Computed values

- amorphous HfO2 with 6.7 OH per nm², reaction [C5H7O2]* + HfCp2Me2 → Me* + [C5H7O2]Hf(C5H5)2Me* (HfCp2Me2 = bis(cyclopentadienyl)dimethylhafnium) at a full inhibitor layer of acetylacetone (enol) (bound by Hacac + OH* → C5H7O2* + H2O; 3.3 per nm²), less one molecule per cell,, 1.19 nm² cell: r2SCAN+rVV10 (remark: an unconfirmed saddle; one patch of a glass that a learned potential made) shorter of the two reacting Hf-O distances at the TS 2.26 angstrom, TS Hf···O distance, longer reacting contact 3.93 angstrom, shorter of the two reacting C-Hf distances at the TS 2.48 angstrom, TS C···Hf distance, longer reacting contact 2.60 angstrom